| Compound | System | Theory | Remark | Electrostatic potential of the top vacuum region relative to the bottom one [mV] |
|---|---|---|---|---|
| ZrSSe-on-SnS2 bilayer with the ZrSSe layer ordered S-Zr-Se upward, in the intermediate stacking midway between AbC AbC and AbC BcA | bottom-up stacking notation, uppercase anions, strained into a commensurate 1×1 cell | rev-vdW-DF2 | not checked against measurements | 9.6 |